DFT results

HSE06 gives Hf2VAu in P4/mmm, No. 123 (remark: doubtful: the average over energy may be far from the value at the Fermi level itself, and can even change the other way) a DOS near EF (about ±0.2 eV) of 0.805 states/eV per atom.
r²SCAN predicts that InGaAl4N3P3 in Cm, No. 8 (+1.5% uniaxial strain parallel to [100]) (remark: without LO-TO splitting) has a maximum zone-center phonon frequency (no LO-TO splitting) of 697 cm^-1.
HSE06 predicts that IrPdSi2 in Pmn21, No. 31 has a DOS near EF (about ±0.2 eV) of 0.110 states/eV per atom.
HSE06+D3 predicts that YSeI in Pmmn (-2% biaxial strain in the (001) plane) has an atomic volume of 35.8 Å³ per atom.
r²SCAN gives V3CN2 in Immm, No. 71 a formation energy of -0.98 eV/atom.
HSE06 gives LaRhP in P63/mmc (remark: doubtful: it includes the strain energy of another functional's geometry) a formation energy of -1.45 eV/atom.
HSE06 gives CaO2 in Immm (at 2.5 GPa) a calculated direct gap Eg,dir of 4.625 eV.
r²SCAN gives Ti3FeIrGa3 in P-6 a formation energy of -0.53 eV/atom.
PET-OMat-S (machine-learned potential) gives ordered Cd0.4Hg0.6S0.6Se0.4 in Imm2, No. 44 (ε_biax = -2.4% in the (001) plane) (remark: without LO-TO splitting) a maximum zone-center phonon frequency (no LO-TO splitting) of 258 cm^-1.
HISS predicts that ordered In0.5Ga0.5S0.25Te0.75 in P3m1, No. 156 (+3% biaxial strain in (0001), no Poisson relaxation) has a calculated direct gap Eg,dir of 0.919 eV.
rVV10 gives LiHgBr3 in C2/m, No. 12 a formation energy of -1.08 eV/atom.
r²SCAN gives MgAl2HfO6 in R3, No. 146 a low-frequency dielectric constant of 12.5.
vdW-DF-C09 predicts that FeNi2MgN in P4/mmm has a calculated E_gap of 0.00 eV.
PBEsol gives ordered Na0.25Li1.75O in Imm2, No. 44 (remark: doubtful: the cell and its end members may not have kept one structure) an enthalpy of mixing ΔH_mix from the P42/mnm end members Li2O and Na2O of 29.79 meV per atom.
LDA gives NaInGeF6 in P312, No. 149 (remark: doubtful: it relaxed to a cell whose proportions differ from the given one's by over 8%) an orientationally averaged effective hole mass (harmonic average) of 1.161 m_0.
SCAN+rVV10 gives SnSi6C in P-42m, No. 111 (ε_biax = -2.4% in the (001) plane) an atomic volume of 18.0 Å³ per atom.